free-standing ZrO2 slab (parent phase: monoclinic P21/c, orientation: (001), cation layers: 6), after adsorption of 1 H2O per 27 Å² on each of the two surfaces | r²SCAN+rVV10 (remark: the same calculation in HSE06 missed its lab check; sensitive to the arrangement of H; the k-mesh can miss a band edge) | E_vac − E_VBM(bulk) averaged over both surfaces 7.07 eV